First-principles data

Crystal & Space group & Method & Result \\
\hline
Dy3S4 & I-43d & r2SCAN & mean Bader charge on dysprosium atoms 1.85 e; mean Bader charge on sulfur atoms -1.39 e \\
Al$_8$IrSc$_2$ & P4/mmm & r2SCAN & mean Bader charge on scandium atoms 1.30 e; mean Bader charge on iridium atoms -5.19 e; mean Bader charge on aluminum atoms 0.32 e \\
Zn$_{17}$MgCa & R3m & r2SCAN & mean Bader charge on calcium atoms 1.34 e; mean Bader charge on magnesium atoms 1.59 e; mean Bader charge on zinc atoms -0.17 e \\
Zn$_3$Rh$_4$Ge & I4/mmm & r2SCAN & mean Bader charge on rhodium atoms -0.49 e; mean Bader charge on zinc atoms 0.50 e; mean Bader charge on germanium atoms 0.48 e \\
InY$_4$Se$_3$ & Cmmm & r²SCAN+rVV10 & mean Bader charge on yttrium atoms 1.68 e; mean Bader charge on indium atoms -1.94 e; mean Bader charge on selenium atoms -1.59 e \\
La5Sc4 & I4/mmm & r2SCAN & mean Bader charge on lanthanum atoms -0.02 e; mean Bader charge on scandium atoms 0.11 e \\
Al$_2$IrRh & P4/mmm & r2SCAN & mean Bader charge on rhodium atoms -2.01 e; mean Bader charge on iridium atoms -2.40 e; mean Bader charge on aluminum atoms 2.20 e \\
Tb(SO4)F·H2O & P21/c & r2SCAN & mean Bader charge on terbium atoms 2.38 e; mean Bader charge on hydrogen atoms 0.64 e; mean Bader charge on sulfur atoms 4.12 e; mean Bader charge on oxygen atoms -1.40 e; mean Bader charge on fluorine atoms -0.80 e \\
Ca$_5$Ge$_2$P$_6$ & Pbam & r2SCAN & mean Bader charge on calcium atoms 1.44 e; mean Bader charge on germanium atoms 0.56 e; mean Bader charge on phosphorus atoms -1.39 e \\
Fe$_7$Hf$_4$Ge$_6$ & Im-3m & r2SCAN & mean Bader charge on hafnium atoms 1.57 e; mean Bader charge on iron atoms -0.18 e; mean Bader charge on germanium atoms -0.83 e \\
W$_2$AlTlO$_8$ & P-3m1 & r2SCAN & mean Bader charge on thallium atoms 0.87 e; mean Bader charge on aluminum atoms 2.62 e; mean Bader charge on tungsten atoms 2.98 e; mean Bader charge on oxygen atoms -1.18 e \\
CoCdF$_6$ & R-3 & r²SCAN+U & mean Bader charge on cadmium atoms 1.59 e; mean Bader charge on cobalt atoms 2.02 e; mean Bader charge on fluorine atoms -0.60 e \\